Computed values

When Ta₄AuC₂As [P6̄m2, no. 187] (-0.8% equibiaxial strain in (0001)) is calculated with r²SCAN, the strain normal to the (0001) plane is 0.687 %.
We ran HSE06 on Be₄Zn₂Se₅Te [P3m1, no. 156] (+1% equibiaxial strain in (0001)) and found that its strain normal to the (0001) plane is -0.404 %.
When Hf6NO [P-3] (+2% biaxial strain in the (0001) plane) is calculated with r²SCAN, the strain normal to the (0001) plane is -1.362 %.
We ran r²SCAN on Mo₂In₂C [P6₃/mmc, no. 194] (+1% equibiaxial strain in (0001)) and found that its strain normal to the (0001) plane is -0.571 %.
We ran r²SCAN on cesium hexafluororhenate(IV) [P3̄m1, no. 164] (+1.5% equibiaxial strain in (0001)) and found that its strain normal to the (0001) plane is -1.551 %.
When TaSn₃SSe₇ [P3m1, no. 156] (-0.5% equibiaxial strain in (0001)) is calculated with r²SCAN+D3(BJ), the strain normal to the (0001) plane is 0.327 %.
When V₅Ge₃ [P6₃/mcm, no. 193] (+1.5% equibiaxial strain in (0001)) is calculated with r²SCAN (remark: doubtful), the strain normal to the (0001) plane is -0.316 %.
We ran rev-vdW-DF2 on Mo3VS8 [P-6m2] (-1.5% biaxial strain in the (0001) plane) and found that its strain normal to the (0001) plane is 0.652 %.
When ZrTiSe₂H₂Br₂ [R3m, no. 160] (-2.25% equibiaxial strain in (0001)) is calculated with HSE06+D3, the strain normal to the (0001) plane is 0.746 %.
We ran r²SCAN on MgPb₃Sn₂S₆ [P3m1, no. 156] (-1% equibiaxial strain in (0001)) and found that its strain normal to the (0001) plane is 0.945 %.
When Mn₂Ga₂Si [P3̄m1, no. 164] (-3% equibiaxial strain in (0001)) is calculated with PBEsol, the strain normal to the (0001) plane is 1.201 %.
When AgCO₃ [R3̄c, no. 167] (+3% equibiaxial strain in (0001)) is calculated with r²SCAN, the strain normal to the (0001) plane is -4.535 %.